DFT results

| compound | symmetry | case | theory | result |
|---|---|---|---|---|
| Sn5Si2C | P3m1 | at 2 GPa | r²SCAN+SOC | computed band gap 0.00 eV |
| Ca$_{2}$I$_{6}$Sr | P$\bar{6}$ | - | GGA-PBEsol | shear modulus (Hill average) 7.52 GPa; Young's modulus (Hill average) 20.84 GPa; highest zone-centre vibration of the computed cell 151.0 cm⁻¹; Poisson's ratio (Hill average) 0.385 |
| ordered Cs$_{0.5}$Rb$_{0.5}$ZnP | P$\bar{3}$m1 | - | mTASK | mean electron effective mass 0.44 electron masses |
| Pb2BiNbO6 | R3 | - | r²SCAN | hole mass (harmonic mean over directions) 0.663 m_e |
| ordered Mg$_{0.5}$Cd$_{0.5}$S | P$\bar{4}$m2 | (001) plane strained biaxially by -2.4% | HSE | computed smallest direct gap 3.009 eV |
| Ru$_{2}$SbTa | P4/mmm | in the HfRu$_{2}$Sb lattice | HSE | computed band gap 0.00 eV |
| Sn2TaSe4Te2 | C2/m | - | GGA-PBEsol | mean distance from Sn to its 6 nearest neighbours 2.830 Å |
| As$_{5}$PTa$_{6}$ | P$\bar{6}$2m | - | HSE | density of states within about 0.4 eV of the Fermi level 0.121 states/eV per atom; shear modulus (Hill average) 123.1 GPa; Young's modulus (Hill average) 305.4 GPa; elastic constant C11 279.6 GPa; elastic constant C12 115.4 GPa; elastic constant C13 152.6 GPa |